Calculated properties

* gaseous Mg2(C8H11N2)2(tBu)2 in the saturated vapor over solid Mg2(C8H11N2)2(tBu)2 (C8H11N2 has SMILES CC(C)N=Cc1ccc[n-]1), molecular crystal, space group P1̄, Z = 1 in the primitive cell: PBE0-D4//rev-vdW-DF2 (remark: the same calculation in rev-vdW-DF2 missed its lab check on differences between like compounds; melting and decomposition are ignored; this method overstates metal-organics' vapor pressures, on average over tenfold) mole fraction (at the temperature where the vapor pressure is 1 Torr) 0.73
* α-quartz silicon(IV) oxide, C-vacancy pair (C_{Si}–V_{O}), spin magnetic moments of 0 and 1 μB in charge states +2 and +1, respectively, metastable in charge state +1: HSE06 (remark: one charge is never the lowest (negative U); an unsure charge correction) mass-weighted displacement ΔQ between the charge states (+2/+1) 2.61 amu^½ Å, largest displacement of an atom between the charge states (+2/+1) 0.38 Å
* bare wurtzite ZnO(10-10), surface Zn atom (bonded to H and 2 O; 0.3 Å above the adsorbate-free surface's top heavy atom) beside reacted Si2H6 (split into H4Si2 (on O and Zn) and 2 × H (on Zn)), coverage 0.75 per nm²: HSE06 ΔSCF on r2SCAN+rVV10 geometries (remark: its lab check passed, but had no case like this; its calibration, in a metal, may not carry over; other products may be lower) core-level Zn 2p3/2 binding energy (from the vacuum level of the adsorbate-free surface, calibrated to one measured line) 1026.55 eV
* sapphire (aluminum(III) oxide), Y-O pair (Y_{Al}–Oᵢ), charge +2, spin 1, about C1 symmetry, nucleus: O with 1 O at 1.38 Å, 1 Al at 1.81 Å and 1 Y at 2.37 Å, part of the defect, 3.97 Å from the atom with the most spin: DD-PBE0 on HSE06 geometries isotropic ¹⁷O hyperfine coupling a -67.2 MHz, axial ¹⁷O hyperfine coupling b (A∥ = a + 2b) -24.8 MHz, quadrupole coupling eQVzz/h of ¹⁷O -17.4 MHz, net spin on the atom (in its Voronoi cell) 0.273 electrons
* gaseous BMe2(NMe3), name: dimethyl(trimethylamine)boron: binary-encounter-Bethe (BEB) theory on G0W0 levels//ωB97X-D3(BJ) (remark: not checked against measurements) total electron-impact ionization cross section at 8 eV 1.02 Å², total electron-impact ionization cross section at 10 eV 1.57 Å², total electron-impact ionization cross section at 12 eV 2.30 Å², total electron-impact ionization cross section at 15 eV 4.29 Å², total electron-impact ionization cross section at 20 eV 8.88 Å², total electron-impact ionization cross section at 30 eV 15.5 Å²
* bare θ-TaN(0001), ending in Ta, surface Ta atom (bonded to 3 N, and to Cl and Mo of the adsorbate; level with the adsorbate-free surface's top heavy atom) beside reacted MoCl5 (split into Cl2Mo (on Ta) and 3 × Cl (on Ta)), at a coverage of 1.12/nm²: r2SCAN ΔSCF on r2SCAN+rVV10 geometries (remark: its lab check passed, but had no case like this; the surface is metastable, as it has a lower form; its calibration, in a metal, may not carry over; other products may be lower) core-level Ta 4f7/2 binding energy (from the Fermi level, calibrated to one measured line) 22.57 eV
* Nb(N(CH₃)₂)5(g) + OH(g) → Nb(CH₃NCH₂)(N(CH₃)₂)4(g) + H₂O(g): ωB97X-D3(BJ) Hirshfeld charge on the Nb in the first product 0.71 e, O-H distance (new bond in the second product) 0.96 Å, O-H Mayer bond order (new bond in the second product) 1.00, Hirshfeld charge on the O in the second product -0.33 e
* a-InGaZnO₄ obtained at a quenching rate of 270 K ps⁻¹, In atom (bonded to 6 O; 3.33 Å from the defect) at an O vacancy with one H 4.6 Å away (charge +1; as H on metal; the missing O was bonded to 1 In and 3 Zn; the metals nearest to the vacant site are Zn at 1.9 Å, Zn at 2.3 Å, In at 2.6 Å, Zn at 2.9 Å and Ga at 3.2 Å): LAK on r2SCAN geometries (remark: such values missed their lab check, which had only other elements; a learned potential made the glass; includes a lasting rearrangement of the glass) quadrupole coupling C_Q of ¹¹⁵In 274 MHz